α-arsenic(III) telluride (#12), sulfur substitutional on tellurium, 4i lattice site, nearest-neighbour shell of 3 As atoms, mean separation 2.82 Å by r2SCAN+rVV10 (remark: this charge state isn't settled) → distance between S and its nearest neighbor As in the 0 charge state 2.21 Å, magnitude of the S displacement from its lattice site for defect charge 0 0.41 Å, distance between S and its nearest neighbor As in the -2 charge state 2.32 Å, magnitude of the S displacement from its lattice site for defect charge -2 0.38 Å